r2SCAN ΔSCF on r2SCAN+rVV10 geometries run on surface-hydroxylated m-HfO2(-111) (2.3 OH_t and 2.3 OH_br per nm²), O atom (in C2CoNO3; bonded to C; one of 2 alike) of the adsorbed product of the step Co(CO)3(NO) → Co(CO)2(NO)* + CO, coverage 0.76 × 10¹⁴ cm⁻² (remark: its lab check passed, but had no case like this; the product may have lower forms) finished: O 1s initial-state shift vs. the substrate line = 2.22 eV
r2SCAN ΔSCF on r2SCAN+rVV10 geometries run on β-Si3N4 (10-10) surface without adsorbates, O atom (bonded to O, and to Si of the surface; one of 2 alike) of intact adsorbed O3, coverage 0.76 × 10¹⁴ cm⁻² (remark: not checked against measurements; a bond of the surface opens) finished: initial-state part of the O 1s XPS chemical shift relative to oxygen bonded to one neighboring oxygen in O3 vapor = -1.13 eV
r2SCAN ΔSCF on r2SCAN+rVV10 geometries run on bare, unpassivated (110) GaAs, O atom (bonded to H and C) of intact adsorbed HCOOH, coverage 0.74 × 10¹⁴ cm⁻² (remark: not checked against measurements) finished: ΔEB^IS(O 1s) with respect to O bound to H and C in gaseous HCOOH = 1.06 eV
r2SCAN ΔSCF on r2SCAN+rVV10 geometries run on hydroxylated hexagonal La2O3(0001) with a surface OH concentration of 10.0 × 10¹⁴ cm⁻², surface O atom (bonded to H and 3 La, and to Hf of the adsorbate; donating an H bond to O; 0.1 Å below the adsorbate-free surface's top heavy atom) beside the adsorbed product of the step O-Hf(NMe2)3* + H2O → O-Hf(NMe2)2(OH)* + HNMe2 (earlier: Hf(NMe2)4 binds at O-H and loses NMe2 as HNMe2), coverage 0.83 × 10¹⁴ cm⁻² (remark: its lab check passed, but had no case like this; one of several forms of this termination; the surface is metastable, as it has a lower form; the substrate's O line converged slowly; the product may have lower forms) finished: O 1s initial-state shift vs. the substrate line = 0.95 eV